1. MoS2 (molybdenum(IV) sulfide), two-dimensional structure, fixed TaS2 cell: DFT-PBEsol mean nearest-neighbour distance 2.431 Å, geometric thickness (center to center of the outermost atoms) 2.977 Å, average nearest-neighbor distance at the 6-coordinate Mo site 2.431 Å
2. cubic KSnI3 (potassium tin triiodide) (Pm-3m), fixed KGeI3 cell: DFT-r2SCAN mean nearest-neighbour distance 3.200 Å, average nearest-neighbor distance at the 6-coordinate Sn site 2.955 Å
3. rhombohedral Ru2NiAg (R-3m), fixed Ru2NiCu cell: DFT-PBEsol mean nearest-neighbour distance 2.488 Å, average nearest-neighbor distance at the 12-coordinate Ag site 2.662 Å
4. tetragonal In2Al5As7 (I-4m2), (110) biaxial strain, ε_∥ = +3%, ε_⊥ = 0: DFT-PBEsol mean nearest-neighbour distance 2.539 Å, distance from arsenic to the closest atom in its first coordination shell 2.514 Å, longest As–neighbour distance in the first coordination sphere 2.658 Å